formula & case & method & remark & result \\
\hline
the reaction Rh(cyclo[CCHCHCHCH])(CO)2* → Rh(CO)2* + cyclo[CCHCHCHCH]* on Rh(111) & - & rev-vdW-DF2 & this method missed its lab check; a ligand is bound by another atom than usual; the saddle has no imaginary mode on a rigid slab; the top lies below the separated reactants or products & activation barrier relative to the adsorbed reactant 0.71 eV \\
reaction HCl* + O* → OH* + Cl* on Al-terminated θ-CuAl2(001) & - & harmonic transition-state theory on rev-vdW-DF2 & this method missed its lab check on barriers; no saddle, as the path falls straight to the products & base-10 logarithm of the per-site forward rate constant in s⁻¹ at 200 °C and unit coverages 12.7; base-10 logarithm of the per-site forward rate constant in s⁻¹ at 300 °C and unit coverages 12.6; base-10 logarithm of the per-site forward rate constant in s⁻¹ at 400 °C and unit coverages 12.5 \\
interstitial H atom near the interface of a Si$_{3}$N$_{4}$ layer on Si(001) & 0.5 Å into the Si from interface 1, bonded to 1 N at charge +1, bonded to 2 Si at charge -1, Fermi level at the VBM of Si, against H2 molecules & HISS & one site in one model; not checked against measurements & E$_{f}$ (q = +1) -0.79 eV; E$_{f}$ (q = -1) 2.15 eV \\
gaseous MoO2Cl2 & 10 Pa in 100 Pa of N2 & ωB97M-V//PBE0-D3(BJ) & not checked against measurements & log10 of the equilibrium monomer fraction at 100 °C, per formula unit 0.0; log10 of the equilibrium monomer fraction at 200 °C, per formula unit 0.0; log10 of the equilibrium monomer fraction at 300 °C, per formula unit 0.0; log10 of the equilibrium monomer fraction at 400 °C, per formula unit 0.0 \\